{"compound": "polar o-HfO2 with 6.25% of the cations replaced by Y and 1.56% of the O sites left vacant as compensation", "system": "(111) film at -3% biaxial strain, one quasi-random Hf30Y2O63 cell, uniform polarization reversal through the tetragonal structure", "method": "r²SCAN", "remark": "not checked against measurements", "transition-state energy for polarization switching, relative to the initial polar state [meV per formula unit]": 39.0, "reaction energy of polarization switching, E_final − E_initial, without dopant rearrangement [meV per formula unit]": 20.9, "spontaneous polarization Ps (half the switched charge along c) [μC/cm2]": 51.0}
{"compound": "polar Pca2₁ HfO2 with cation-site fractions of 3.12% Ba and 6.25% Ta", "system": "stress-free, one quasi-random Hf29Ta2BaO64 cell, uniform polarization reversal with oxygen crossing the cation planes, through Pbcm", "method": "r2SCAN+rVV10", "remark": "not checked against measurements", "transition-state energy for polarization switching, relative to the initial polar state [meV per formula unit]": 147.9, "reaction energy of polarization switching, E_final − E_initial, without dopant rearrangement [meV per formula unit]": -0.3, "spontaneous polarization Ps (half the switched charge along c) [μC/cm2]": 67.4}
{"compound": "polar Pca2₁ HfO2 with cation-site fractions of 3.12% Si and 3.12% Sn", "system": "stress-free, one quasi-random Hf30SiSnO64 cell, uniform polarization reversal through the tetragonal structure", "method": "GGA-PBEsol", "remark": "not checked against measurements; the tetragonal structure is distorted", "transition-state energy for polarization switching, relative to the initial polar state [meV per formula unit]": 48.0, "reaction energy of polarization switching, E_final − E_initial, without dopant rearrangement [meV per formula unit]": 4.8, "spontaneous polarization Ps (half the switched charge along c) [μC/cm2]": 49.5}
{"compound": "tin-doped HfO2 in the polar Pca2_1 phase, Sn on 6.25% of cation sites", "system": "(111) film at -2% biaxial strain, one quasi-random Hf30Sn2O64 cell, uniform polarization reversal with the polar and spacer layers swapping roles", "method": "HSE06 on r2SCAN+rVV10 geometries", "remark": "not checked against measurements; may be too low, as this method's own top may lie elsewhere; another path to the same state is lower", "transition-state energy for polarization switching, relative to the initial polar state [meV per formula unit]": 37.7}
{"compound": "polar Pca2₁ HfO2 with cation-site fractions of 6.25% La and 6.25% V", "system": "stress-free, one quasi-random Hf28La2V2O64 cell, uniform polarization reversal with the polar and spacer layers swapping roles", "method": "HSE06 on r2SCAN+rVV10 geometries", "remark": "not checked against measurements; may be too low, as this method's own top may lie elsewhere; another path to the same state is lower", "transition-state energy for polarization switching, relative to the initial polar state [meV per formula unit]": 5.1}
{"compound": "polar orthorhombic (Pca21) ZrO2 with N on 3.12% of the anion sites and compensating vacancies on 1.56% of the O sites", "system": "(111) film at +2% biaxial strain, Zr32O61N2 cell, uniform polarization reversal through the tetragonal structure", "method": "GGA-PBEsol", "remark": "not checked against measurements; probably an upper bound; the tetragonal structure is distorted", "transition-state energy for polarization switching, relative to the initial polar state [meV per formula unit]": 23.4}
{"compound": "polar Pca2₁ ZrO2 with cation-site fractions of 6.25% Sc and 3.12% Mo", "system": "stress-free, one quasi-random Zr29Sc2MoO64 cell, uniform polarization reversal with oxygen crossing the cation planes, through Pbcm", "method": "r²SCAN", "remark": "not checked against measurements", "transition-state energy for polarization switching, relative to the initial polar state [meV per formula unit]": 140.5, "reaction energy of polarization switching, E_final − E_initial, without dopant rearrangement [meV per formula unit]": 2.6, "spontaneous polarization Ps (half the switched charge along c) [μC/cm2]": 69.6}
{"compound": "wurtzite BeO with Zn on 41.7% of the cation sites", "system": "stress-free, one quasi-random Be28Zn20O48 cell, lowest unconstrained path found for polarization reversal in 48 formula units", "method": "r²SCAN", "remark": "not checked against measurements", "transition-state energy for polarization switching, relative to the initial polar state [meV per formula unit]": 47.4}
{"compound": "polar Pca2₁ HfO2 with cation-site fractions of 9.38% Y and 9.38% V", "system": "stress-free, one quasi-random Hf26Y3V3O64 cell, uniform polarization reversal with the polar and spacer layers swapping roles", "method": "GGA-PBEsol", "remark": "not checked against measurements; another path to the same state is lower", "transition-state energy for polarization switching, relative to the initial polar state [meV per formula unit]": 50.4}
{"compound": "Zn-Si co-doped wurtzite Al0.67Sc0.33N with 4.17% Zn and 4.17% Si on the cation sites", "system": "stress-free, one quasi-random Al28Sc16Si2Zn2N48 cell, lowest unconstrained path found for polarization reversal in 48 formula units", "method": "r²SCAN", "remark": "not checked against measurements", "transition-state energy for polarization switching, relative to the initial polar state [meV per formula unit]": 65.5}
{"compound": "Mg-Ge co-doped wurtzite GaN with 8.33% Mg and 8.33% Ge on the cation sites", "system": "stress-free, one quasi-random Ga40Mg4Ge4N48 cell, lowest unconstrained path found for polarization reversal in 48 formula units", "method": "LDA", "remark": "not checked against measurements", "transition-state energy for polarization switching, relative to the initial polar state [meV per formula unit]": 110.9}
{"compound": "wurtzite Al0.75Sc0.25N with Si on 8.33% of the cation sites and C on 8.33% of the anion sites", "system": "stress-free, one quasi-random Al32Sc12Si4C4N44 cell, uniform polarization reversal through the layered hexagonal structure", "method": "r²SCAN", "remark": "not checked against measurements", "transition-state energy for polarization switching, relative to the initial polar state [meV per formula unit]": 181.5, "reaction energy of polarization switching, E_final − E_initial, without dopant rearrangement [meV per formula unit]": 46.0, "spontaneous polarization Ps (half the switched charge along c) [μC/cm2]": 118.6}
{"compound": "polar o-Hf0.5Zr0.5O2 with 3.12% of the cations replaced by Ba and 1.56% of the O sites left vacant as compensation", "system": "(001) film at -3% biaxial strain, one quasi-random Zr16Hf15BaO63 cell, lowest unconstrained path found for polarization reversal in 32 formula units", "method": "GGA-PBEsol", "remark": "not checked against measurements; the path passes a structure below both polar states", "transition-state energy for polarization switching, relative to the initial polar state [meV per formula unit]": 23.4}
{"compound": "polar o-ZrO2 with 6.25% of the cations replaced by In and 1.56% of the O sites left vacant as compensation", "system": "(111) film at 0% biaxial strain, one quasi-random Zr30In2O63 cell, uniform polarization reversal through the tetragonal structure", "method": "GGA-PBEsol", "remark": "not checked against measurements", "transition-state energy for polarization switching, relative to the initial polar state [meV per formula unit]": 29.4, "reaction energy of polarization switching, E_final − E_initial, without dopant rearrangement [meV per formula unit]": 1.1, "spontaneous polarization Ps (half the switched charge along c) [μC/cm2]": 50.2}
{"compound": "Ca-Hf co-doped wurtzite AlN with 16.7% Ca and 16.7% Hf on the cation sites", "system": "(0001) film at -2% biaxial strain, one quasi-random Al32Ca8Hf8N48 cell, uniform polarization reversal through the layered hexagonal structure", "method": "GGA-PBEsol", "remark": "not checked against measurements", "transition-state energy for polarization switching, relative to the initial polar state [meV per formula unit]": 395.7, "reaction energy of polarization switching, E_final − E_initial, without dopant rearrangement [meV per formula unit]": -13.7, "spontaneous polarization Ps (half the switched charge along c) [μC/cm2]": 123.0}
{"compound": "GaN (wurtzite), Dy content 4.17% of cation sites", "system": "stress-free, one quasi-random Ga46Dy2N48 cell, lowest unconstrained path found for polarization reversal in 48 formula units", "method": "r²SCAN", "remark": "not checked against measurements", "transition-state energy for polarization switching, relative to the initial polar state [meV per formula unit]": 105.7}